gaseous Nb2I10, from the crystal with space group P-1, 1 formula unit per primitive cell by r2SCAN on an unrelaxed geometry taken from a crystal → energy of the S = 1 state relative to the S = 0 state 117 kJ/mol, energy of the S = 2 state relative to the S = 0 state 240 kJ/mol, energy of the S = 3 state relative to the S = 0 state 397 kJ/mol
gaseous Ni(C7H14NS2)2 (C7H14NS2 has SMILES CCCN(CCC)C(=S)[S-]), from the crystal with space group P-1, 2 formula units per primitive cell, an ordered model of a disordered crystal by r2SCAN on an unrelaxed geometry taken from a crystal → energy of the S = 1 state relative to the S = 0 state 98 kJ/mol
gaseous Ti(C18H15As)Cl4 (C18H15As has SMILES c1ccc([As](c2ccccc2)c2ccccc2)cc1), from the crystal with space group P21/c, 4 formula units per primitive cell by r2SCAN on an unrelaxed geometry taken from a crystal → energy of the S = 1 state relative to the S = 0 state 245 kJ/mol
gaseous Mo(C5H4tBu)2(S2), from the crystal with space group P21/c, 4 formula units per primitive cell by r2SCAN on an unrelaxed geometry taken from a crystal → energy of the S = 1 state relative to the S = 0 state 177 kJ/mol
gaseous Ni(C12H28NP2STe)2 (C12H28NP2STe has SMILES CC(C)P(=S)(N=P([Te-])(C(C)C)C(C)C)C(C)C), from the crystal with space group P-1, 1 formula unit per primitive cell by r2SCAN on an unrelaxed geometry taken from a crystal → energy of the S = 1 state relative to the S = 0 state 61 kJ/mol